Q: What does r2SCAN give for MoNb2Si6 in C222?
A: The bulk modulus B0 is 195 GPa.

Task: estimate the PBEsol result for Cs2CdTe2 in Ibam.
Answer: lowest optical-branch frequency at the BZ center (negative for an imaginary mode) 37.66 cm⁻¹, ⟨ε∞⟩ 4.868 and zero-frequency electronic refractive index (directional average) 2.206

Q: What does MACE-MPA-0 (machine-learned potential) give for L10 FeNi in P4/mmm (+1.2% shear, axes [001] and [100])?
A: The strain energy Es is 0.588 meV per atom and the shearing stress is 1.379 GPa.

Q: What does LDA give for Nb4SiGeC2 in P-6m2 (remark: doubtful: it includes the strain energy of another functional's geometry)?
A: The formation enthalpy is -0.6 eV atom⁻¹.

Task: estimate the rev-vdW-DF2 result for In2GaNaCl6 in R-3.
Answer: volume per atom 26 A^3/atom

Task: estimate the r2SCAN result for Lu4Ba3O9 in R32 (ε_biax = -1% in the (0001) plane).
Answer: strain energy Es 2.756 meV per atom and average in-plane stress (tensile positive) -2.722 GPa

Task: estimate the BEEF-vdW result for NiIrW2 in Pmm2 (uniaxial strain ε = +1.5% along [100]).
Answer: DOS near EF (about ±0.2 eV) 0.675 states/eV per atom, mean Fermi speed 4.118 10⁵ m/s, strain energy Es 4.061 meV per atom and σ_uniaxial (tensile > 0) 6.224 GPa

Task: estimate the PBEsol result for Zn3Ba3AsP2H3 in R3.
Answer: electron band mass 0.20 mₑ

Task: estimate the PET-OMat-S (machine-learned potential) result for CuSc2CrO6 in C2/m (remark: doubtful: it relaxed to a cell whose proportions differ from the given one's by over 8%).
Answer: volume per atom 11 A^3/atom

Task: estimate the WC result for ZrTe in P-6m2 (uniaxial strain ε = +0.75% along [11-20]).
Answer: DOS near EF (about ±0.2 eV) 0.171 states/eV per atom, mean Fermi speed 2.550 10⁵ m/s, strain energy Es 0.381 meV per atom and σ_uniaxial (tensile > 0) 0.653 GPa

Task: estimate the WC result for InB3Sb2As2 in R3m.
Answer: DOS near EF (about ±0.2 eV) 0.147 states/eV per atom

Q: What does r2SCAN give for In5Ga3Sb8 in R3m (remark: without LO-TO splitting)?
A: The highest Γ-point phonon frequency is 210 cm⁻¹.

Task: estimate the MACE-MPA-0 (machine-learned potential) result for VMgCl6 in R-3.
Answer: bulk modulus B0 16 GPa

Q: What does PBEsol give for CuPbBi in F-43m (at 3 GPa) (remark: without LO-TO splitting)?
A: The highest Γ-point phonon frequency is 116 cm⁻¹.

Task: estimate the LDA result for HgCdSe2 in R3m.
Answer: volume per atom 28 A^3/atom

Task: estimate the r2SCAN result for Ba4P2S in Cmce.
Answer: electron band mass 0.27 mₑ

Q: What does PBEsol give for Al2AsSb in P-4m2?
A: The electron band mass is 0.13 mₑ.

Task: estimate the PBEsol result for CuAgCd in I4mm.
Answer: volume per atom 16 A^3/atom

Task: estimate the HSE06 result for Ti2NiSi in P4/mmm.
Answer: calculated band gap 0.0 eV

Task: estimate the PBEsol result for SrKAs in F-43m.
Answer: electron band mass 0.19 mₑ

Task: estimate the MACE-MPA-0 (machine-learned potential) result for Cd2GeS4 in I-42m.
Answer: isotropic shear modulus μ (Hill approximation) 12.12 GPa, Young's modulus (Voigt–Reuss–Hill average) 32.06 GPa, stiffness matrix element C11 43.04 GPa, stiffness matrix element C12 21.82 GPa, stiffness matrix element C13 26.29 GPa and stiffness matrix element C33 35.48 GPa

Q: What does PBEsol give for ZnSrBa in F-43m?
A: The bulk modulus B0 is 17 GPa.

Task: estimate the HSE06 result for Ag2BaSiS2Te2 in C2.
Answer: lattice parameter a 9.901 Å, b-axis length 8.392 Å, lattice constant c 7.159 Å, density 5.177 g cm⁻³, ⟨dNN⟩ 2.498 Å and conventional unit-cell parameter β 130.9 °

Task: estimate the TPSSh result for Al2In2NP2As in Pm.
Answer: volume per atom 21 A^3/atom